{"compound": "copper silver molybdenum telluride CuAg3Mo2Te8", "space_group": "F222", "system": "biaxial ε_∥ = +1%, (010) plane", "method": "rev-vdW-DF2", "strain-induced change in total energy [meV atom⁻¹]": 1.035, "average in-plane stress (tensile positive) [GPa]": 0.561}
{"compound": "indium gallium aluminum phosphide InGaAl3P5", "space_group": "R3m", "system": "biaxial ε_∥ = +2.4%, (0001) plane", "method": "PET-MAD-S 1.6 (machine-learned potential)", "strain-induced change in total energy [meV atom⁻¹]": 12.58, "average in-plane stress (tensile positive) [GPa]": 3.778}
{"compound": "VS2H", "space_group": "R3m", "system": "uniaxially strained by +1% along [1-100]", "method": "CHGNet 0.3.0+D3(BJ) (machine-learned potential)", "remark": "doubtful: it relaxed to a cell whose proportions differ from the given one's by over 8%", "strain-induced change in total energy [meV atom⁻¹]": 0.333, "tension-positive uniaxial stress [GPa]": 1.157}
{"compound": "mercury tantalum oxide HgTa2O6", "space_group": "P4_2/mnm", "system": "biaxial ε_∥ = -3%, (001) plane", "method": "SevenNet-l3i5 (machine-learned potential)", "strain-induced change in total energy [meV atom⁻¹]": 16.83, "average in-plane stress (tensile positive) [GPa]": -6.833}
{"compound": "antiperovskite Ti3AlN", "system": "+3.6% [001] uniaxial strain, lateral dimensions fixed", "method": "r²SCAN-L", "strain-induced change in total energy [meV atom⁻¹]": 7.656, "tension-positive uniaxial stress [GPa]": 5.399}
{"compound": "Ba2Si3O8", "space_group": "P2_1", "system": "(001) in-plane biaxial strain of +1.5%, no out-of-plane cell relaxation", "method": "PBEsol", "strain-induced change in total energy [meV atom⁻¹]": 2.712, "average in-plane stress (tensile positive) [GPa]": 1.780}
{"compound": "strontium ruthenium iron oxide Sr2RuFeO6", "space_group": "C2/m", "system": "uniaxially strained by +0.5% along [100]", "method": "PET-OMat-S (machine-learned potential)", "strain-induced change in total energy [meV atom⁻¹]": 0.204, "tension-positive uniaxial stress [GPa]": 1.017}
{"compound": "B7As3Sb4", "space_group": "R3", "system": "biaxial ε_∥ = -2.4%, (0001) plane", "method": "HSE06", "remark": "doubtful: two programs disagree under PBEsol", "strain-induced change in total energy [meV atom⁻¹]": 19.71}
{"compound": "LiBa4Bi3O12", "space_group": "Im-3m", "system": "-1% uniaxial strain along [111]", "method": "r2SCAN", "strain-induced change in total energy [meV atom⁻¹]": 0.828, "tension-positive uniaxial stress [GPa]": -1.566}
{"compound": "Fe7Cr6", "space_group": "R-3m", "system": "-1% biaxial strain in the (0001) plane", "method": "MEAM (force field)", "strain-induced change in total energy [meV atom⁻¹]": 2.472, "average in-plane stress (tensile positive) [GPa]": -3.290}
{"compound": "Hg4STe3", "space_group": "P-43m", "system": "biaxial ε_∥ = +0.75%, (001) plane", "method": "SevenNet-l3i5+D3(BJ) (machine-learned potential)", "strain-induced change in total energy [meV atom⁻¹]": 0.268, "average in-plane stress (tensile positive) [GPa]": 0.172}
{"compound": "CF2OS", "space_group": "P2_1/c", "system": "biaxial ε_∥ = -2.25%, (010) plane", "method": "r²SCAN+D3(BJ)", "strain-induced change in total energy [meV atom⁻¹]": 1.215, "average in-plane stress (tensile positive) [GPa]": -0.615}
{"compound": "Ta2W3C2N3", "space_group": "Amm2", "system": "biaxial ε_∥ = -4.5%, (010) plane", "method": "PBEsol", "strain-induced change in total energy [meV atom⁻¹]": 128.1, "average in-plane stress (tensile positive) [GPa]": -45.03}
{"compound": "Sc2Pd2Pb", "space_group": "P4/mbm", "system": "+1.5% biaxial strain in the (110) plane", "method": "PBEsol", "remark": "doubtful", "strain-induced change in total energy [meV atom⁻¹]": 4.006}
{"compound": "sodium chromium oxide Na2CrO4", "space_group": "R-3", "system": "biaxial ε_∥ = +1%, (0001) plane", "method": "r2SCAN", "strain-induced change in total energy [meV atom⁻¹]": 0.657, "average in-plane stress (tensile positive) [GPa]": 0.738}
{"compound": "PbGe3O8", "space_group": "C2/m", "system": "uniaxially strained by -1.6% along [010]", "method": "PET-OMat-S+D3(BJ) (machine-learned potential)", "strain-induced change in total energy [meV atom⁻¹]": 2.793, "tension-positive uniaxial stress [GPa]": -5.241}